Simulation summary

Within r2SCAN+rVV10, a-(Al$_{0.55}$B$_{0.45}$)$_2$O$_3$ (remark: a learned potential made the glass) is found to have a mean Born charge (Al) of 2.81 e, a mean Born charge (B) of 2.22 e and a mean Born charge (O) of -1.69 e.
a-Si-La-B-O (cation ratio Si:La:B = 51:34:15) was studied in r2SCAN+rVV10 (remark: a learned potential made the glass), where its density equals 3.999 g/cm³, its Young's modulus equals 67.406 GPa, its mean coordination of the cations equals 4.973, its mean bond length equals 2.047 Å and its formation energy equals -3.212 eV/atom.
Within DFT-r2SCAN, amorphous antimony-selenium (59 at.% Sb and 41 at.% Se) (remark: a learned potential made the glass) is found to have a static dielectric constant of 34.514.
a-Ta-Ti-Si-Te-O (cation ratio Ta:Ti:Si:Te = 31:31:17:21) was studied in r2SCAN+rVV10 (remark: a learned potential made the glass), where its electronic dielectric constant equals 4.13 and its static dielectric constant equals 16.8.
amorphous germanium-silicon-sulfur (22 at.% Ge, 44 at.% Si and 34 at.% S) was studied in r2SCAN+rVV10 (remark: a learned potential made the glass), where its density equals 2.90 g/cm³.
amorphous Sc/Ta-doped HfO$_2$ (14 cation % Sc and 10 cation % Ta) was studied in DFT-r2SCAN (remark: a learned potential made the glass), where its static dielectric constant equals 18.978.
Within r2SCAN+rVV10, amorphous Si58C42 at 2.481 g/cm³ (remark: a learned potential made the glass; this method failed its lab check; its conductivities tend to be low) is found to have a Allen-Feldman thermal conductivity at 300 K of 1.00 W/(m K) and a thermal diffusivity at 300 K of 0.529 mm²/s.
tantalum-gold-titanium metallic glass (56 at.% Ta, 35 at.% Au and 9 at.% Ti) was studied in DFT-r2SCAN (remark: a learned potential made the glass; some cells are partly ordered), where its harmonic heat capacity (100 K) equals 0.110 J/(g K), its harmonic heat capacity (150 K) equals 0.126 J/(g K), its harmonic heat capacity (200 K) equals 0.133 J/(g K), its harmonic heat capacity (250 K) equals 0.136 J/(g K), its harmonic heat capacity (300 K) equals 0.138 J/(g K) and its harmonic heat capacity (400 K) equals 0.140 J/(g K).
a-Nb-Ba-Si-O (cation ratio Nb:Ba:Si = 53:27:20) was studied in r2SCAN+rVV10 (remark: a learned potential made the glass; this method failed its lab check; its conductivities tend to be low), where its Allen-Feldman thermal conductivity (100 K) equals 0.322 W/(m K), its Allen-Feldman thermal conductivity (150 K) equals 0.416 W/(m K), its Allen-Feldman thermal conductivity (200 K) equals 0.480 W/(m K), its Allen-Feldman thermal conductivity (250 K) equals 0.528 W/(m K), its Allen-Feldman thermal conductivity (400 K) equals 0.609 W/(m K) and its Allen-Feldman thermal conductivity (500 K) equals 0.636 W/(m K).
a-Zr-Lu-La-Hf-O (cation ratio Zr:Lu:La:Hf = 64:18:13:5) was studied in r2SCAN+rVV10 (remark: a learned potential made the glass), where its density equals 6.347 g/cm³, its Young's modulus equals 116.395 GPa, its mean coordination of the cations equals 6.378, its mean bond length equals 2.197 Å and its formation energy equals -3.695 eV/atom.
Within r2SCAN+rVV10, amorphous silver-germanium-tellurium (21 at.% Ag, 44 at.% Ge and 35 at.% Te) (remark: a learned potential made the glass) is found to have a density of 6.250 g/cm³, a Young's modulus of 41.251 GPa, a mean coordination of 4.287, a mean bond length of 2.722 Å and a formation energy of 0.088 eV/atom.
Within r2SCAN with HSE06's shift, amorphous germanium-silicon-selenium (8 at.% Ge, 36 at.% Si and 56 at.% Se) (remark: a learned potential made the glass) is found to have a refractive index at 1550 nm of 2.432.